DFT results

[rev-vdW-DF2] Hf(NH₃)_ads → Hf_ads + NH₃_ads on Hf/N-terminated HfN(100) (remark: the program warned about an electronic state): stretched Hf-N bond length in the TS geometry (bond breaking) = 2.57 Å, modulus of the imaginary harmonic frequency of the transition structure on a rigid slab = 80 1/cm, q_ads(TS), net Bader charge = 0.27 e, ZPE correction to the forward barrier = -0.02 eV